At the r2SCAN meta-GGA level, a (21-31)-oriented Sn3Cd6La2 surface (#189) shows a surface energy of 0.74 J/m2.
At the r2SCAN meta-GGA level, ZnSiAsP (I212121) shows a lattice thermal conductivity along a at 300 K by the Boltzmann equation in r2SCAN of 20.70 W/(m K), a lattice thermal conductivity along b at 300 K by the Boltzmann equation in r2SCAN of 20.25 W/(m K), a lattice thermal conductivity along c at 300 K by the Boltzmann equation in r2SCAN of 19.17 W/(m K), a free path beyond which half of the heat is carried at 300 K by the Boltzmann equation in r2SCAN of 310.7 nm, a mean lattice thermal conductivity with one isotope of each element at 300 K by the Boltzmann equation in r2SCAN of 20.74 W/(m K) and a share of the heat-carrying phonons' scattering that is by four-phonon collisions at 300 K by the Boltzmann equation in r2SCAN of 6.0 %.